Al2AuZr in P4/mmm (constrained to the ZrAuGa2 lattice) was studied in r²SCAN, where its near-Fermi-level density of states (DOS, window half-width ≈ 0.2 eV) equals 0.380 states/eV per atom, its Fermi velocity averaged over the Fermi surface equals 6.402 10⁵ m/s, its Drude plasma energy ħω_p averaged over directions equals 5.185 eV, its bare in-plane plasma frequency ωp,ab equals 4.978 eV, its intraband plasma energy for polarisation parallel to the c axis equals 5.575 eV and its ρ × λ (directional average) equals 13.07 10⁻¹⁶ Ω m².

AuCuGa2O4 in P-6m2 was studied in WC (remark: doubtful: the gap is so narrow that the bands may be inverted), where its average electron effective mass equals 0.41 mₑ.